{"compound": "Cl4KTl", "space_group": "I41/a", "system": "(001)-oriented surface, 7.5 Å film", "method": "PBEsol", "electron affinity [eV]": 4.99}
{"compound": "Ag2HgSI2", "space_group": "Cmc21", "system": "(100) surface, 13.6 Å film", "method": "r2SCAN+rVV10", "electron affinity [eV]": 4.22}
{"compound": "orthorhombic NiO3Y", "system": "(100)-oriented surface, 5.5 Å film", "method": "r2SCAN", "electron affinity [eV]": 5.50}
{"compound": "AgCuHgSiS4", "space_group": "I-4", "system": "(100) surface, 5.5 Å film", "method": "HSEsol", "electron affinity [eV]": 4.52}
{"compound": "BPSe4", "space_group": "I-4", "system": "(100) surface, 8.4 Å film", "method": "optB86b-vdW", "electron affinity [eV]": 5.27}
{"compound": "Be3N2", "system": "(10-10) film, about 7 Å thick", "method": "PBEsol", "electron affinity [eV]": 2.26}
{"compound": "ordered SnSe1.5Te0.5", "space_group": "Pmn21", "system": "sheet, 1 layer", "method": "HSE12s", "remark": "doubtful", "electron affinity [eV]": 5.22}
{"compound": "Ge", "space_group": "P43212", "system": "(100)-oriented surface, 14.8 Å film, hydrogen-capped", "method": "r2SCAN", "electron affinity [eV]": 3.81}
{"compound": "ordered Ga0.2Al0.8P0.2As0.8", "space_group": "Imm2", "system": "(010)-oriented surface, 10.0 Å film", "method": "r2SCAN+D3(BJ)", "electron affinity [eV]": 4.36}
{"compound": "ordered PbS0.2Se0.4Te0.4", "space_group": "C2/m", "system": "(010)-oriented surface, 8.8 Å film", "method": "HSEsol", "electron affinity [eV]": 3.49}
{"compound": "ordered MgS0.2Se0.8", "space_group": "Immm", "system": "(010)-oriented surface, 8.1 Å film", "method": "r2SCAN", "electron affinity [eV]": 2.95}
{"compound": "Br2CsIn", "space_group": "C2/c", "system": "(001)-oriented surface, 6.7 Å film", "method": "r2SCAN", "electron affinity [eV]": 1.81}